fluorite-type PtSn2 (Fm-3m) was studied in vdW-DF3-opt1, where its D(E) averaged from about 0.4 eV below to about 0.4 eV above E_F equals 0.377 states/eV per atom.

Within HSE06, Hf5ZrN6 (Cm, No. 8) is found to have a D(E) averaged from about 0.4 eV below to about 0.4 eV above E_F of 0.195 states/eV per atom.

A scandium substitutional on yttrium (3-fold site) in Y5Ir2Pb (Fmmm, No. 69) (1 in 20) was studied in HSE06, where its D(E) averaged from about 0.4 eV below to about 0.4 eV above E_F equals 0.750 states/eV per atom.

A neutral Nb vacancy (12-fold site) in Nb3VRu4 (P4/mmm) (32-atom cell) was studied in HSEsol, where its D(E) averaged from about 0.4 eV below to about 0.4 eV above E_F equals 0.665 states/eV per atom.